Calculated properties

1. TaPt (Pmma), uniaxial [001] strain of +2%, laterally clamped: DFT-HSE06 (remark: without LO-TO splitting) highest-frequency Γ mode without LO–TO splitting 176 cm^-1
2. Hf2Rh (I4/mcm): MACE-MPA-0 (machine-learned potential) (remark: without LO-TO splitting) highest-frequency Γ mode without LO–TO splitting 202 cm^-1
3. SrCaSb (I4/mmm), at 6 gigapascals: vdW-DF-C09 (remark: without LO-TO splitting) highest-frequency Γ mode without LO–TO splitting 243 cm^-1
4. B3PSb2 (P3m1): DFT-PBEsol (remark: without LO-TO splitting) highest-frequency Γ mode without LO–TO splitting 736 cm^-1
5. HfPdAgGa (F-43m): DFT-r2SCAN (remark: without LO-TO splitting) highest-frequency Γ mode without LO–TO splitting 146 cm^-1
6. TiTaAgAl5 (P4/mmm): DFT-PBEsol (remark: without LO-TO splitting) highest-frequency Γ mode without LO–TO splitting 331 cm^-1
7. BaSrCa2P2O (I4mm), uniaxial [001] strain of +1%, laterally clamped: DFT-HSE06 (remark: without LO-TO splitting) highest-frequency Γ mode without LO–TO splitting 379 cm^-1
8. Ti6PdPt (Pm-3), +0.75% equibiaxial strain in (110): PET-OMat-S (machine-learned potential) (remark: without LO-TO splitting) highest-frequency Γ mode without LO–TO splitting 315 cm^-1
9. MgLiCuSnS4 (I-4), +2% biaxial strain in the (001) plane: DFT-PBEsol (remark: without LO-TO splitting) highest-frequency Γ mode without LO–TO splitting 380 cm^-1
10. InGa3P3As (R3m): DFT-PBEsol (remark: without LO-TO splitting) highest-frequency Γ mode without LO–TO splitting 366 cm^-1
11. CoTe5 (P2/m), at 3 GPa: BEEF-vdW (remark: without LO-TO splitting) highest-frequency Γ mode without LO–TO splitting 218 cm^-1
12. RaBaSe2 (R-3m), lattice parameters set to RaSrSe2 values: DFT-HSE06 (remark: without LO-TO splitting) highest-frequency Γ mode without LO–TO splitting 146 cm^-1